DFT results

Compound	Symmetry	System	Method	Remark	Result
SrMg5P4	P-3m1	(10-10) face, half a layer of SrMg termination above Mg2P2, from the bulk band edges	HSE06	-	ionization energy 3.5 eV
Ge5AsTe4	I4/mmm	(103) face, half a layer of Ge termination above Te and Ge	r2SCAN+rVV10	-	tensile surface stress averaged over directions 1.1 N/m
Ag2SiS3	Cmc2_1	(100) face, AgS termination above SiS	r²SCAN	-	tensile surface stress averaged over directions 0.2 N/m
TaRhP	Pnma	(100) surface, ending in Ta over Rh	r²SCAN	-	tensile surface stress averaged over directions -2.4 N/m
ditungsten nitride (W2N)	P6_3/mmc	paired N-on-W and W-on-N antisites, charge: 0	r²SCAN	ends as another defect, in which an exchanged atom lies far from the site that it was given	energy to exchange two nearby atoms 9.78 eV
A-type lanthana	-	(10-10) face, half a layer of O termination above LaO	r²SCAN	-	surface energy 1.1 J/m2
ordered GeTe0.8S0.2	Imm2	(010) face, GeTe termination above Te, from the bulk band edges	HSE06	-	electron affinity 3.7 eV
m-hafnia	-	Gd_{Hf} center	r2SCAN with HSE06 band edges	4f levels left out	transition level below conduction band (0/-1) 4.95 eV
In2Te2Se	Cc	Mg_{In} center, 4a site at (0, 0.09, 0)	r2SCAN+rVV10 with HSE06 band edges	-	transition level above valence band (0/-1) 0.05 eV; transition level below conduction band (0/-1) 1.64 eV
Ba2SrAs4	Fdd2	Va_{Sr} center, in the growth limit that most favours this defect	r2SCAN+rVV10 with HSE06 band edges	further charges may be stable	formation energy with Fermi level in mid gap 1.99 eV
wurtz-stannite AgCd2GaS4	-	-	r2SCAN with HSE06 band edges	-	p type limit above valence band 0.70 eV; n type limit below conduction band 0.24 eV
fluorite-type calcium fluoride	-	interstitial Ge (Ge_{i}) diffusion, neutral charge state	HSE06	-	migration barrier (in all three dimensions) 0.89 eV
CaSi2O5	P-1	N_{O} center, 2i site at (0.48, 0.28, 0.12)	r2SCAN with HSE06 band edges	-	transition level above valence band (0/-1) 2.02 eV; transition level below conduction band (0/-1) 4.92 eV
hexagonal gallium(II) sulfide	-	Va_{S}^{×} center, S-rich conditions	r2SCAN+rVV10	-	unrelaxed formation energy 3.54 eV; change of net moment 0.0 μB
Si2N2O	Cmc21	O on N's site next to interstitial H	r²SCAN	the host may rearrange around O_N–H_i(-2)	binding energy (positive if they attract) (O_N(-1) + H_i(-1) → O_N–H_i(-2)) 0.37 eV
magnesium sulfate (MgSO4)	Cmcm	(112) face, O termination above O and O	r²SCAN	-	outer atoms move out from slab middle (O) -0.08 Å
lead hydroxyiodide (Pb(OH)I)	Pnma	S_{O} center	r2SCAN with HSE06 band edges	-	transition level above valence band (+2/+1) 0.57 eV; transition level below conduction band (+2/+1) 3.11 eV; transition level above valence band (+1/0) 0.60 eV; transition level below conduction band (+1/0) 3.09 eV; transition level above valence band (0/-2) 3.13 eV; transition level below conduction band (0/-2) 0.55 eV
ordered Mn2Ga0.5Al0.5	P-1	(010) face, half a layer of Al termination above Mn	r²SCAN	-	moment within spheres of topmost atoms (Mn) 4.10 μB
Nb2RhAl3	P6_3/mmc	(0001) face, Nb termination above Rh and, on the other side, 3 Al termination above Nb	r²SCAN	-	mean surface energy 2.50 J/m²; mean tensile surface stress averaged over directions 2.6 N/m
Bi3(TeO6)(BO3)	P6_3	Va_{Te} center	r2SCAN with HSE06 band edges	-	transition level above valence band (+4/+3) 0.85 eV; transition level below conduction band (+4/+3) 3.17 eV; transition level above valence band (-1/-2) 1.56 eV; transition level below conduction band (-1/-2) 2.47 eV; transition level above valence band (-2/-4) 1.80 eV; transition level below conduction band (-2/-4) 2.23 eV
zinc-blende ZnSe	-	interstitial In (In_{i}) diffusion, 1+ charge state	HSE06	this method missed its lab check	migration barrier (in all three dimensions) 0.34 eV
CaMgSe2	R-3m	Li_{Mg} center	HSE06	further charges may be stable	transition level above valence band (0/-1) 0.04 eV; transition level below conduction band (0/-1) 3.33 eV
rock-salt magnesium selenide	-	Mg_{i} center	HSE06	further charges may be stable	transition level above valence band (+2/+1) 2.58 eV; transition level below conduction band (+2/+1) 0.08 eV
β-Ga2O3	C2/m	C on O's site next to Ca on Ga's site	r²SCAN	the host may rearrange around C_O–Ca_Ga(+1); the host may rearrange around C_O(+2)	binding energy (positive if they attract) (C_O(+2) + Ca_Ga(-1) → C_O–Ca_Ga(+1)) 1.11 eV